{"formula": "Cu", "sg": "Fm-3m", "case": "cleavage through a sheet of Pt on Cu sites in the (111) plane, 4.52 Pt per nm² or 1 per 4 primitive cells of the plane, neutral cell, cut between atomic planes 2.06 Å apart", "xc": "r2SCAN meta-GGA", "remark": "this method missed its lab check", "change in the relaxed work of separation per Pt atom (its segregation energy from the crystal to the new surface, negative if it embrittles) [eV]": -0.11, "relative change in the relaxed work of separation (from the pure crystal's) [%]": -2.6}